{"compound": "ZnGa3", "space_group": "P4/mmm", "system": "[110] axis strained uniaxially by +1.5%", "method": "DFT-r2SCAN", "remark": "doubtful", "energy relative to the unstrained cell [meV/atom]": 1.142}
{"compound": "AsSeI", "space_group": "P-1", "system": "on the lattice of AsSI", "method": "DD-r2SCANH", "computed smallest direct gap [eV]": 1.439}
{"compound": "Li3BrI2", "space_group": "Imm2", "method": "B3PW91", "computed smallest direct gap [eV]": 5.781}
{"compound": "SrPb5Te6", "space_group": "C2/m", "system": "biaxially strained by +3% in the (001) plane", "method": "DFT-PBEsol", "hole mass (harmonic mean over directions) [m_e]": 0.216, "energy relative to the unstrained cell [meV/atom]": 9.941, "mean in-plane stress, positive in tension [GPa]": 1.540}
{"compound": "CrOCl", "system": "freestanding sheet, in-plane uniaxial ε = -0.5%, ⊥ shortest lattice translation", "method": "DFT-r2SCAN", "largest spin moment on one atom [μB]": 2.914, "energy relative to the unstrained cell [meV/atom]": 0.387, "uniaxial stress, positive in tension [N/m]": -0.997}
{"compound": "Ta4Ru2NiPdSn4", "space_group": "I-4", "method": "r2SCAN+rVV10", "formation energy [eV per atom]": -0.30}
{"compound": "PbFBr", "system": "freestanding sheet", "method": "evGW0@r2SCAN", "computed smallest direct gap [eV]": 5.855}
{"compound": "SrAuSeF", "space_group": "P4/nmm", "method": "DFT-HSE06", "computed band gap [eV]": 1.18}
{"compound": "La4PtO8", "space_group": "Cmmm", "system": "on the lattice of La4NiO8", "method": "DD-r2SCANH", "computed band gap [eV]": 3.43}
{"compound": "LaZn3Al", "space_group": "I4mm", "method": "WC", "density of states within about 0.2 eV of the Fermi level [states/eV per atom]": 0.443}
{"compound": "TiTaMn4", "space_group": "P-3m1", "method": "SevenNet-0 (machine-learned potential)", "bulk modulus [GPa]": 202}
{"compound": "CaCu3PdZn2", "space_group": "Fmm2", "method": "DFT-r2SCAN", "longest distance from Pd to its first shell of neighbours [Å]": 3.046}
{"compound": "RhIrAl", "space_group": "Fmmm", "method": "DFT-r2SCAN", "remark": "doubtful: it includes the strain energy of another functional's geometry", "formation energy [eV per atom]": -0.35}
{"compound": "CaRhF6", "space_group": "R-3m", "method": "DFT-r2SCAN", "density of states within about 0.2 eV of the Fermi level [states/eV per atom]": 0.599, "spin polarisation near the Fermi level [%]": -99.99, "largest spin moment on one atom [μB]": 0.664}
{"compound": "FePd3Ni4", "space_group": "Immm", "method": "DFT (LDA)", "density of states within about 0.2 eV of the Fermi level [states/eV per atom]": 1.305, "spin polarisation near the Fermi level [%]": -71.79, "largest spin moment on one atom [μB]": 3.069}
{"compound": "HfNbF6", "space_group": "Fm-3m", "method": "DFT-r2SCAN", "density of states within about 0.2 eV of the Fermi level [states/eV per atom]": 1.345}